First-principles data

compound; system; theory; remark; log10 of the uptake rate on Ru(0001) over that on H-terminated SiC (150 °C); log10 of the uptake rate on Ru(0001) over that on H-terminated SiC (250 °C); log10 of the uptake rate on Ru(0001) over that on H-terminated SiC (350 °C)
bare Ru(0001) versus 4H-SiC(0001), with one H on each top Si atom; initial uptake of RuO4 with no inhibitor, precursor gas at 10 Pa; transition-state theory on optB88-vdW//r²SCAN+rVV10 (no better than guessing on published processes); "r2SCAN+rVV10 missed its lab check on sticking probabilities; first steps on ideal surfaces, not a film's selectivity; this approach missed its lab check on selectivity; uptake on Ru(0001) may be too high"; 5.3; 4.8; 4.5